First-principles data

Compound	Symmetry	Case	Functional	Remark	Result
Zr2Si	I4/mcm	-	RPBE	not checked against measurements	ρλ along the a axis at constant λ 27.4 ×10⁻¹⁶ Ω m²; ρ₀λ product along c (constant mean free path approximation) 11.1 ×10⁻¹⁶ Ω m²; directionally averaged resistivity–mean free path product, constant-λ approximation 18.4 ×10⁻¹⁶ Ω m²
O-covered Mo(110) (0.50 ML, threefold sites, 2×1)	-	C atom (in C2H6N; bonded to 3 H and N; one of 2 alike) of the adsorbed product of the step SiMe3(NMe2) → SiMe3* + NMe2*, coverage 0.89 per nm²	r2SCAN ΔSCF on r2SCAN+rVV10 geometries	not checked against measurements; the product may have lower forms	C 1s core-level shift vs. C bound to 3 H and N in gas-phase DMATMS after adding the work function of the adsorbate-free surface -0.91 eV; C 1s core-electron binding-energy shift excluding final-state screening, relative to C coordinated by 3 H and N in gas-phase SiMe₃(NMe₂), once the work function of the surface without adsorbates is added 1.44 eV; relaxation contribution to the C 1s XPS chemical shift (referenced to C with 3 H and one N as bonded neighbors in TMSDMA vapor, work function of the surface before adsorption added) -2.35 eV
one gold atom on free-standing monolayer 1H-TaS2 with one tantalum vacancy	-	-	RPBE on rev-vdW-DF2 geometries	not checked against measurements; leaving the opening costs more	barrier to cross the sheet from its most stable binding site 1.44 eV
Si2CN4	Aea2	magnesium in an interstitial position (Mg_{i}), with the pure elements as reservoirs	r2SCAN with HSE06 band edges	a lower state may be missing; not checked against measurements	formation energy ΔEf with the Fermi level at the center of the bandgap 0.79 eV; stable charge state q at midgap EF 2 e
gaseous IrH(CO)4	-	name: tetracarbonylhydridoiridium	ωB97M-V//ωB97X-D3(BJ)	-	spin multiplicity of the ground state 1
amorphous In-Ga-Zn-O (In:Ga:Zn = 4:1:1)	-	Ga atom (bonded to 5 O; to 4 O without the defect; 3.85 Å from the defect) at interstitial H (charge -1; as a hydroxyl; nearest metals In at 2.4 Å, Zn at 2.5 Å, In at 2.5 Å, In at 2.8 Å and In at 2.9 Å)	r²SCAN	such values missed their lab check; a learned potential made the glass; metals trap two of the electrons, and in HSE06 such forms are almost never as stable as charge +1; includes a lasting rearrangement of the glass; the sign means little, as η is near 1	gallium-71 quadrupolar coupling C_Q 7.5 MHz; electric-field-gradient (EFG) asymmetry η 0.97
C + F system (two neutral atoms in free space)	-	lowest electronic state found, relative to the separate atoms	scalar-relativistic MP2	not checked against measurements	interaction potential at an internuclear distance of 0.25 Å 839.6 eV; interaction potential at an internuclear distance of 0.3 Å 583.7 eV; interaction potential at an internuclear distance of 0.35 Å 421.3 eV; interaction potential at an internuclear distance of 0.4 Å 301.6 eV; interaction potential at an internuclear distance of 0.45 Å 214.0 eV; interaction potential at an internuclear distance of 0.5 Å 150.7 eV
otherwise H-covered Si(001)-2×1	-	reaction BH3(g) → BH2* + H* (dissociative adsorption) at the two atoms of one dimer (bare Si and bare Si), 2.36 nm² cell	r2SCAN+rVV10	-	formed B-Si bond length in the final state (FS) 1.94 angstrom; formed H-Si bond length in the final state (FS) 1.50 angstrom
self-trapped holes (a peroxide at charge +2) in amorphous In-Ga-Zn oxide (In:Ga:Zn = 2:1:3)	-	on atoms within a few Å of an O site at the top of the valence band, originally bonded to Zn at 1.93 Å, In at 2.04 Å, In at 2.07 Å, Fermi level at the conduction band minimum, against the perfect film	r²SCAN	a learned potential made the glass; not checked against measurements, and a related check on crystals missed; a single hole may be bound too weakly; one site in one model	formation energy in charge state +1 1.15 eV
cubic BAs	F-43m	Sn on As's site	HSE	a further charge may be stable; not checked against measurements	most positive stable charge state 0.00 e; lowest stable net charge -1 e
β-Si3N4(0001) with surface group densities of 6.0 nm⁻² for NH2 and 6.0 nm⁻² for NH	-	etch step (*N)2(*NH)SiF + HCl(g) + NH3(g) → (*N)2SiClF···*NH2 + NH3(g) (HCl adding across the Si-N back bond (to *NH), with NH3 as the proton's relay), 1.50 nm² cell	r2SCAN+rVV10	-	equilibrium length of the product's new Si-Cl bond 2.25 angstrom; equilibrium length of the product's new N-H bond 1.04 angstrom
amorphous In-Ga-Zn-O (In:Ga:Zn = 2:1:1)	-	O atom (bonded to 1 Ga and 2 Zn at 1.84 to 1.89 Å), defect-free, quenched sample 6	HSE06 on r2SCAN geometries	such values missed their lab check; a learned potential made the glass	¹⁷O quadrupolar coupling constant C_Q 5.80 MHz